Computed values

Task: estimate the r2SCAN+rVV10//rev-vdW-DF2 result for the PF<sub>3</sub> adsorbate on the RhAl(110) slab with mixed Al–Rh termination and a pre-existing adlayer of 5.9 Al(CH<sub>3</sub>) units per nm² (in-plane cell area 1.01 nm²) (remark: the same calculation in rev-vdW-DF2 missed its lab check on clean surfaces; the layer rearranges into a higher form than its reference, and a lower one may exist).
Answer: energy of adsorption (negative = exothermic) -1.37 eV and change in adsorption energy relative to the clean surface (positive = weaker binding) 0.77 eV

Q: What does HSE give for an interfacial N dangling bond backed by three Ga, with H added, in Si<sub>3</sub>N<sub>4</sub> on the polar faces of GaN (d = 1.1 Å into GaN, interface 2: N-polar GaN(000-1)/Si<sub>3</sub>N<sub>4</sub>) (remark: one site in one model; a lower structure may be missing; not checked against measurements)?
A: The hydrogen binding energy (positive when bound, relative to the free atom) for a charge-conserving reaction at q = 0 is 4.90 eV, the E<sub>bind</sub>(H) (relative to the isolated atom, ε<sub>F</sub> at the VBM of GaN, positive if exothermic) is 4.90 eV, the energy gain on capture of a neutral H atom from vacuum (Fermi level at the centre of the GaN gap, positive if exothermic) is 4.67 eV and the binding energy relative to an isolated H atom with the Fermi level at the conduction band minimum of GaN (positive = bound) is 3.06 eV.

Task: estimate the PBEsol on r2SCAN geometries result for substitutional Ag on the Ni site in amorphous Ni<sub>60</sub>Nb<sub>40</sub> (averaged over sites) (remark: not checked against measurements; a learned potential made the glass; only 2 sites gave a value).
Answer: E<sub>sub</sub> (vs. bulk Ag and bulk Ni) 1.55 eV

Q: What does HSE06 on r2SCAN geometries give for a Ga atom (bonded to 4 O at 1.81 to 1.89 Å) in amorphous InGaZnO_x (In/Ga/Zn molar ratio 1/3/2) (quenched structure 6, no defects) (remark: such values missed their lab check; a learned potential made the glass)?
A: The nuclear quadrupole coupling constant C_Q of ⁷¹Ga is 11.6 MHz.

Task: estimate the LAK on r2SCAN geometries result for an In atom (bonded to 5 O; 2.53 Å from the defect) at interstitial H (charge -1; as a hydroxyl; nearest metals In at 2.5 Å, In at 2.6 Å, In at 2.6 Å, Ga at 2.7 Å and Zn at 3.0 Å) in amorphous InGaZnO_x (In/Ga/Zn molar ratio 5/1/3) (remark: such values missed their lab check, which had only other elements; a learned potential made the glass; it may ionize in a larger cell; metals trap two of the electrons, and in HSE06 such forms are almost never as stable as charge +1).
Answer: ¹¹⁵In quadrupolar coupling constant C_Q -250 MHz

Task: estimate the PBEsol on r2SCAN geometries result for interstitial Na diffusion in Ta<sub>4</sub>N<sub>5</sub> (space group I4/m, No. 87) (remark: not checked against measurements; a lower path may be missing).
Answer: E<sub>m</sub> along [001] 5.94 eV, upper bound on the migration barrier for three-dimensional diffusion 5.94 eV and transition-state solution energy of Na, highest saddle, vs. elemental bulk Na 6.45 eV

Q: What does LAK on r2SCAN geometries give for an In atom (bonded to 6 O; to 7 O without the defect; 2.43 Å from the defect) at an O vacancy holding one H (charge +1; as H on metal; the missing O was bonded to 2 In and 2 Ga; nearest metals Ga at 1.8 Å, In at 2.2 Å, Ga at 2.3 Å, In at 2.4 Å and Ga at 3.4 Å) in amorphous InGaO_x (In/Ga = 2/1) (remark: such values missed their lab check, which had only other elements; a learned potential made the glass; the structure isn't a minimum in HSE06)?
A: The ¹¹⁵In quadrupolar coupling constant C_Q is -271 MHz.

Q: What does HSE give for a Cu atom occupying an Al lattice site (CuAl) in ordered In<sub>0.25</sub>Al<sub>0.75</sub>As (space group P-43m, No. 215) (chemically ordered alloy, elemental reservoirs (Δμ<sub>i</sub> = 0 for all species)) (remark: not checked against measurements)?
A: The formation energy with the Fermi level at midgap is 2.08 eV, the lowest-formation-energy charge state at midgap is -2 e, the ΔE<sub>f</sub>(q = 0) with the Fermi energy at the VBM is 2.75 eV, the ΔE<sub>f</sub>(q = -1) with the Fermi energy at the VBM is 3.25 eV and the ΔE<sub>f</sub>(q = -2) with the Fermi energy at the VBM is 4.23 eV.

Task: estimate the r2SCAN-D4/SMD//B3LYP-D4 with 12 explicit outer waters result for the aqueous equilibrium [Mo(OH)4(H2O)2] + C4H6O6 ⇌ [Mo(C4H3O6)(OH)(H2O)2] + 3 H2O (ligand, in any protonation state: L-tartrate) (remark: not checked against measurements, and ωB97M-V/SMD's mean absolute error on binding constants is 2.5 log units).
Answer: log10 equilibrium constant (25 °C) 9.3

Task: estimate the HSE result for an Os atom occupying an Al lattice site (OsAl) in alpha-Al<sub>2</sub>O<sub>3</sub> (charge -2, spin 1/2, about C1 symmetry, nucleus: O with 3 Al at 1.75 to 1.86 Å and 1 Os at 2.28 Å, 2.28 Å from the atom with the most spin) (remark: this charge is never the stable one).
Answer: ¹⁷O HFC principal value A<sub>ii</sub> (lowest in magnitude) -97.5 MHz, ¹⁷O HFC principal value A<sub>ii</sub> (second largest in magnitude) -97.6 MHz, ¹⁷O principal hyperfine coupling constant (largest in magnitude) -134 MHz and core-polarization contribution to the ¹⁷O isotropic hyperfine coupling constant 8.29 MHz

Task: estimate the r²SCAN result for nitrogen vacancy near the interface of (0001)-oriented GaN with Al<sub>2</sub>SiO<sub>5</sub> (0.8 Å into the GaN from interface 2, the N face, (000-1), of GaN against Al2SiO5, total charge +2, reaction: H in the N vacancy → the vacancy + H on a nearby anion) (remark: one path at one site in one model; may include a change elsewhere in the stack; only H's modes are counted; not checked against measurements).
Answer: ZPE(TS) − ZPE(initial state), H isotope -0.027 eV, change in forward barrier height due to zero-point energy, deuterated -0.019 eV, zero-point vibrational energy correction to the reverse activation barrier, ordinary hydrogen (¹H) -0.188 eV, zero-point energy correction to the reverse barrier for deuterium -0.133 eV, ZPE correction to the reaction energy (H) 0.161 eV and ΔZPE of reaction for D 0.114 eV

Q: What does PBEsol on r2SCAN geometries give for an interstitial Ga atom (Ga<sub>i</sub>) in AlV<sub>2</sub>C (space group P6<sub>3</sub>/mmc, No. 194) (remark: not checked against measurements)?
A: The heat of solution of Ga from bulk gallium is 3.02 eV.

Q: What does HSE06 on r2SCAN+rVV10 geometries give for a bilayer of GaSe-type In2SeTe (Se-In-In-Te from the bottom) in AbbA BccB stacking (sites lettered from the bottom, anions in capitals) (remark: not checked against measurements)?
A: The valence band maximum with respect to the top-side vacuum level, at 0.15 of the Γ→K distance is -5.544 eV, the layer 1 character of the valence-band maximum (bottom layer = 1) is 60 %, the layer 2 character of the valence-band maximum (bottom layer = 1) is 40 %, the vacuum-aligned CBM at the Gamma point (top-side vacuum reference) is -4.025 eV, the layer 1 contribution to the CBM (layers counted from the bottom) is 34 % and the layer 2 contribution to the CBM (layers counted from the bottom) is 66 %.

Task: estimate the rev-vdW-DF2 on r2SCAN+rVV10 geometries result for the reaction Si-O + NH3 → Si-NH2 + H-O of one molecule with one Si-O bond in amorphous ZrSiO4 (at one 1.67 Å bond picked for a low transition state, with the attacked Si bonded to 4 O, and the leaving O to 1 Si and 2 Zr at angles of 98° and 105° to the bond) (remark: barely checked against measurements; a learned potential made the glass; other bonds change too; probably about 0.2 eV too low, to judge by coupled cluster on molecules; the search is unsure in glasses with a metal; a higher saddle may lie on the way).
Answer: transition-state energy relative to the gas-phase molecule and pristine glass 0.20 eV

Q: What does ωB97X-D3(BJ) give for the transition state of the gas-phase protolysis Ta(OH)2Br3 + H2O → Ta(OH)3Br2 + HBr (singlet path, step 2 of 2)?
A: The Ta–Br distance (bond broken in the reaction) is 4.10 Å, the Ta–Br Mayer BO (bond cleaved in the reaction) is 0.04, the H–O distance (bond broken in the reaction) is 1.22 Å, the H–O Mayer BO (bond cleaved in the reaction) is 0.42, the Ta–O distance (bond formed in the reaction) is 2.05 Å and the Mayer bond order of the Ta–O bond formed in the reaction is 0.73.

Q: What does DD-PBE0 on HSE06 geometries give for O on C's site next to Ti on Si's site in 4H-SiC (space group P63mc) (4H polytype, charge -1, spin 1/2, on the hexagonal site of C and the quasi-cubic site of Si, about Cs symmetry, nucleus: O with 2 Si at 1.68 Å and 1 Ti at 2.04 Å, part of the defect, 2.04 Å from the atom with the most spin) (remark: the sign means little, as η is near 1)?
A: The ¹⁷O quadrupole coupling constant is 6.19 MHz.